Pt3Zn2 (space group P-3m1); r2SCAN; mass density 15.34 g/cm^3; energy relative to the most stable decomposition products 148 meV/atom; cohesive energy (E_coh) 4.37 eV atom⁻¹; total density of states (TDOS) at E_F 0.38 per eV per atom
ordered Ga0.5Al0.5N (space group Pna21); r2SCAN; mass density 4.76 g/cm^3; energy relative to the most stable decomposition products 2 meV/atom; cohesive energy (E_coh) 5.14 eV atom⁻¹
Y2Nb2C3 (space group C2/m); r2SCAN; mass density 6.04 g/cm^3; energy relative to the most stable decomposition products 5 meV/atom; cohesive energy (E_coh) 6.85 eV atom⁻¹; total density of states (TDOS) at E_F 0.42 per eV per atom
Sc5TiN4 (space group C2/m); r2SCAN; mass density 4.05 g/cm^3; energy relative to the most stable decomposition products 88 meV/atom; cohesive energy (E_coh) 6.07 eV atom⁻¹; total density of states (TDOS) at E_F 0.35 per eV per atom
FeNiCuGe2 (space group P3m1); r2SCAN; mass density 7.89 g/cm^3; energy relative to the most stable decomposition products 108 meV/atom; cohesive energy (E_coh) 4.21 eV atom⁻¹; total density of states (TDOS) at E_F 0.37 per eV per atom
LiCuAl2Te4 (space group I-4); r2SCAN+rVV10; mass density 4.69 g/cm^3; energy relative to the most stable decomposition products 10 meV/atom; cohesive energy (E_coh) 3.51 eV atom⁻¹
Y15FeO16(O2)8 (space group Cm); PBE0; mass density 5.22 g/cm^3; energy relative to the most stable decomposition products 51 meV/atom
ordered Sb2Se2.25S0.75 (space group P-1); r2SCAN+rVV10; mass density 5.44 g/cm^3; energy relative to the most stable decomposition products 3 meV/atom; cohesive energy (E_coh) 3.09 eV atom⁻¹